DFT results

* amorphous SiO₂ with 4.1 OH/nm², reaction [C6H4N3]* + HfCl4 → Cl* + [C6H4N3]HfCl3 at a full inhibitor layer of benzotriazole (bound by benzotriazole + OH* → C6H4N3* + H2O; 2.1 per nm²), supercell area 1.45 nm², p_gas = 10 Pa: transition-state theory on ωB97M-V//r²SCAN+rVV10 (remark: not checked against measurements; an unconfirmed saddle; one patch of a glass that a learned potential made; the slab has a lower form; with estimated vibrations) log₁₀ of the net reaction rate per surface site (s⁻¹) at 150 °C, side reactions ignored -4.5, log₁₀ of the net reaction rate per surface site (s⁻¹) at 250 °C, side reactions ignored -2.5, log₁₀ of the net reaction rate per surface site (s⁻¹) at 350 °C, side reactions ignored -2.1